[WC] CdPbSe4Zn2 (P3m1, no. 156) (remark: doubtful: it includes the strain energy of another functional's geometry): heat of formation = -0.48 eV/atom